At the r2SCAN+D3(BJ)-ATM level, SnC (tin monocarbide) (space group P4_2/mnm) (under uniaxial strain of +1% in the [001] direction, other dimensions fixed) (remark: doubtful) shows a total (electronic + ionic) dielectric constant of 13.
According to DFT-PBEsol, GaAl4P5 (space group I-4m2) has a total (electronic + ionic) dielectric constant of 11.
At the DFT (r2SCAN) level, BeTe (beryllium telluride) (space group P4_2/mnm) shows a total (electronic + ionic) dielectric constant of 8.
According to DFT-PBEsol, Al4Sn2TeS (space group I-4) (remark: doubtful) has a total (electronic + ionic) dielectric constant of 17.
According to DFT (r2SCAN), 4H-zinc monosulfide (space group P6_3mc) (+1% strain applied along the [11-20] axis) has a total (electronic + ionic) dielectric constant of 9. Measurements on unstrained ZnS (β, F-43m) find a static permittivity of 8.3.
At the DFT-PBEsol level, RbKAuSb (space group Ama2) (remark: doubtful) shows a total (electronic + ionic) dielectric constant of 13.
At the DFT-PBEsol level, KN3 (potassium azide) (space group P4/mmm) shows a total (electronic + ionic) dielectric constant of 6. Experiment gives KN3 (I4/mcm) a static permittivity of 6.9.
According to DFT-PBEsol, LiK2BiBr6 (space group R3) has a total (electronic + ionic) dielectric constant of 15.